{"compound": "TiSnGe₄Si₂O₁₆", "space_group": "Pmm2", "method": "LDA", "remark": "doubtful: it includes the strain energy of another functional's geometry", "ΔH_mix relative to SnGe₂SiO₈ (Pmmn) and TiGe₂SiO₈ (Pmmn) [meV/atom]": 3.064}